DFT results

LiB (P63/mmc) | r2SCAN+rVV10 | density: 1.37 g/cm³ | energy above competing phases: 24 meV/atom | cohesive energy: 4.17 eV/atom | states at Fermi level: 0.17 per eV per atom
RbBaPt4 (Cmmm) | r2SCAN meta-GGA | density: 11.80 g/cm³ | states at Fermi level: 0.36 per eV per atom
Sr2MgMn2P2O2 (I-4m2) | r2SCAN meta-GGA | density: 4.28 g/cm³ | energy above competing phases: 195 meV/atom | cohesive energy: 4.38 eV/atom | states at Fermi level: 0.16 per eV per atom
BiGdI6 (R3) | r2SCAN+rVV10 | density: 5.45 g/cm³ | energy above competing phases: 1 meV/atom | cohesive energy: 3.00 eV/atom
Mn2LiO4 (Imma) | r2SCAN+U | density: 4.26 g/cm³ | energy above competing phases: 2 meV/atom [measured: Mn2LiO4 (spinel, Fd-3m): density 4.2 g/cm³ (theoretical (X-ray) density)]
VZrGe (I4/mmm) | r2SCAN meta-GGA | density: 6.94 g/cm³ | energy above competing phases: -87 meV/atom | cohesive energy: 5.50 eV/atom | states at Fermi level: 0.34 per eV per atom
NaBaCaNbO5 (P4/nmm) | r2SCAN meta-GGA | density: 4.77 g/cm³ | cohesive energy: 5.77 eV/atom
PdLi2 (P6/mmm) | DFT (PBE) | density: 4.71 g/cm³ | energy above competing phases: -29 meV/atom | cohesive energy: 2.69 eV/atom | states at Fermi level: 0.24 per eV per atom
LaLiO2 (P21/c) | DFT (PBE) | density: 5.55 g/cm³
Pb2Rh3K (P6/mmm) | r2SCAN meta-GGA | density: 9.74 g/cm³ | cohesive energy: 3.80 eV/atom | states at Fermi level: 0.66 per eV per atom
Sr3Si5 (P-62m) | DFT (PBE) | density: 3.28 g/cm³ | energy above competing phases: 13 meV/atom | cohesive energy: 3.83 eV/atom | states at Fermi level: 0.409 per eV per atom
ScAgSe2 (R3m) | r2SCAN+D4 | density: 5.49 g/cm³ | energy above competing phases: 19 meV/atom [measured: ScAgSe2 (orthorhombic, AgErSe2 type, P212121): density 5.33 g/cm³ (X-ray density)]
Fe6LiP4 (P-6m2) | r2SCAN meta-GGA | density: 5.91 g/cm³ | cohesive energy: 4.30 eV/atom | states at Fermi level: 0.45 per eV per atom
NaBa2Cd2Bi4 (C2/m), no spin | r2SCAN meta-GGA | density: 7.21 g/cm³ | cohesive energy: 2.48 eV/atom | states at Fermi level: 0.389 per eV per atom
PdNi2Mn3As3 (Amm2) | r2SCAN meta-GGA | density: 7.79 g/cm³ | energy above competing phases: 30 meV/atom | cohesive energy: 3.92 eV/atom | states at Fermi level: 0.35 per eV per atom
RuSb (P63/mmc) | r2SCAN meta-GGA | density: 9.74 g/cm³ | energy above competing phases: 127 meV/atom | cohesive energy: 4.51 eV/atom | states at Fermi level: 0.57 per eV per atom
Mn2SiTe4 (P-4m2) | r2SCAN+rVV10 | density: 5.20 g/cm³ | energy above competing phases: 74 meV/atom | cohesive energy: 3.41 eV/atom
AlZrSc4Si4 (Amm2) | DFT (PBE) | density: 3.65 g/cm³ | energy above competing phases: 32 meV/atom | cohesive energy: 5.20 eV/atom | states at Fermi level: 0.57 per eV per atom
SnKAs (P63mc) | r2SCAN meta-GGA | density: 4.03 g/cm³ | cohesive energy: 2.80 eV/atom
KIOF4 (P21/m) | r2SCAN meta-GGA | density: 3.08 g/cm³ | energy above competing phases: -45 meV/atom | cohesive energy: 3.08 eV/atom
InAg3Tl2Te4 (Pmn21) | r2SCAN+rVV10 | density: 7.64 g/cm³ | cohesive energy: 2.94 eV/atom
SrCu2CdC6N6 (P1) | r2SCAN meta-GGA | density: 2.43 g/cm³ | cohesive energy: 5.24 eV/atom
rocksalt GdAs | r2SCAN meta-GGA | density: 7.56 g/cm³ | energy above competing phases: -378 meV/atom | cohesive energy: 5.19 eV/atom | states at Fermi level: 0.08 per eV per atom
CrBeO4 (I-4) | r2SCAN meta-GGA | density: 2.34 g/cm³ | energy above competing phases: -22 meV/atom | cohesive energy: 5.22 eV/atom